Calculated properties

compound & symmetry & case & functional & remark & result & lab value \\
\hline
GeSi$_2$O$_6$ & C2 & - & DFT-HSE06 & - & calculated lowest direct band-gap energy E$_{dir}$ 6.918 eV & - \\
chalcopyrite SnZnAs$_2$ & - & - & DFT-PBE & - & E$_{form}$ -0.19 eV/atom & formation enthalpy -58.6 kJ/mol \\
Cd$_4$HfCaSb$_4$ & P2/m & - & MACE-MPA-0 (machine-learned potential) & doubtful: it relaxed to a cell whose proportions differ from the given one's by over 8% & compression modulus 45 GPa & - \\
PbHfSr$_2$O$_6$ & Fm$\bar{3}$m & - & DFT-PBE & doubtful & directionally averaged hole effective mass (harmonic mean) 1.213 m_e & - \\
GaIn$_3$N$_4$ & Pm & +2% axial strain in the [010] direction & HSEsol & - & calculated band gap 1.00 eV & - \\
Mo$_3$WS$_8$ & P$\bar{6}$m2 & ε$_{biax}$ = -0.5% in the (0001) plane & PBE+D3(BJ) & - & directionally averaged hole effective mass (harmonic mean) 0.747 m_e; ΔE vs. the undeformed cell 0.919 meV/atom; mean in-plane normal stress in the tension-positive convention -1.472 GPa & - \\
In$_2$ScBN$_4$ & P3m1 & - & DFT-PBEsol & without LO-TO splitting & ω$_{max}$(Γ) 1125 1/cm & - \\
ZrCu$_2$P$_2$ & P$\bar{3}$m1 & - & DFT-PBEsol & - & density of states N(E) averaged over approximately E$_F$ ± 0.2 eV 0.143 states/eV per atom & - \\
Hf$_2$GeO$_6$ & P$\bar{3}$m1 & lattice fixed to that of Hf$_2$ZrO$_6$ & DFT-r2SCAN & - & calculated band gap 2.24 eV & - \\
WTaO$_4$ & P$\bar{6}$m2 & ε$_{biax}$ = -1.5% in the (0001) plane & DFT-PBEsol & - & density of states N(E) averaged over approximately E$_F$ ± 0.2 eV 0.490 states/eV per atom & - \\
ScLiTe$_4$ & P2$_1$/c & applied [010]–[001] shear of +0.75% & MACE-MPA-0+D3(BJ) (machine-learned potential) & - & ΔE vs. the undeformed cell 0.073 meV/atom; shear component of the stress tensor 0.114 GPa & - \\
Ga$_8$P$_7$As & Cm & - & DFT-PBEsol & - & unit cell dimension a 12.97 Å; b lattice parameter 3.850 Å; c lattice constant 13.33 Å; ρ$_{calc}$ 4.302 g/cm3; mean nearest-neighbor separation 2.302 Å; conventional unit-cell parameter β 99.88 degrees & - \\
AlGa$_2$ScSe$_6$ & R3 & - & DFT-PBE & - & E$_{form}$ -0.80 eV/atom & - \\
Ga$_2$SeS & - & 2D sheet, under an in-plane biaxial strain of +1% & DFT (LDA) & - & calculated lowest direct band-gap energy E$_{dir}$ 2.272 eV & - \\
α-VNaO$_2$ & - & ε$_{biax}$ = -1.5% in the (001) plane & SevenNet-l3i5+D3(BJ) (machine-learned potential) & not the ground state; without LO-TO splitting & ω$_{max}$(Γ) 550 1/cm & - \\
Ir$_2$GeSi & P2$_1$/m & - & DFT-PBE & doubtful: it includes the strain energy of another functional's geometry & E$_{form}$ -0.46 eV/atom & - \\